According to LDA, orthorhombic CdHgSSe (Ima2, No. 46) has a K0 of 62 GPa.
According to PBEsol, TlPbBr3 (Pnma) has a volume per atom of 32.0 Å³/atom.
According to r2SCAN0, tetragonal BaGa2HfO6 (P4/mmm, No. 123) has a computed direct band gap of 4.926 eV.
At the HSE06 level, tetragonal MnRbSb (P4/nmm, No. 129) (on the lattice of RbMnBi) shows a computed bandgap of 1.59 eV.
At the PET-OMat-S (machine-learned potential) level, rhombohedral MgMnRu2 (R-3m, No. 166) shows a volume per atom of 13.8 Å³/atom.
According to PET-OMat-S+D3(BJ) (machine-learned potential), monoclinic SSc2SeTe (Pm, No. 6) has a volume per atom of 23.8 Å³/atom.
At the rSCAN level, MgVO3 (Cmcm) (-1% biaxial strain in the (010) plane) shows a magnetization M of 0.20 Bohr magnetons per atom.
According to LDA, NbW (P4/nmm) has a computed bandgap of 0.00 eV.
At the rev-vdW-DF2 level, monoclinic BrFGe (C2/m, No. 12) (remark: doubtful) shows an effective mass of electrons of 0.60 m0.
According to PET-OMat-S (machine-learned potential), tetragonal Co2Lu3Zn (P4/mmm, No. 123) has a softest optical mode frequency at q = 0 (negative if unstable) of 56.29 1/cm.
According to PBEsol+SOC, Mg2Sc2Co (I4/mmm) (at 4 GPa) (remark: doubtful: the k-mesh, or the interpolation on it, may be too coarse) has a DOS within ~0.2 eV of EF of 0.543 states/eV per atom and a maximum spin magnetic moment on a single atom of 0.604 μB.
According to LDA, alpha-C3Mg2 (remark: doubtful: it includes the strain energy of another functional's geometry) has a formation energy from the elements of 0.18 eV per atom. Experiment gives it a formation enthalpy of 79.5 kJ/mol (298 K).
At the TASK level, rhombohedral BiO6Pb2Sc (R-3, No. 148) (remark: doubtful) shows an orientationally averaged effective hole mass (harmonic average) of 1.703 m0.
According to PBEsol, trigonal As2O6Ra (P-31m, No. 162) has a formation energy from the elements of -1.84 eV per atom.
According to MS0, Mo3VS8 (Imm2) has a DOS within ~0.4 eV of EF of 0.258 states/eV per atom.
At the PET-OMat-S (machine-learned potential) level, orthorhombic CGe4La4NSc4 (Cmmm, No. 65) (+2.4% uniaxial strain along [100]) shows a strain energy Es of 6.584 meV per atom and a σ (uniaxial, tension positive) of 3.788 GPa.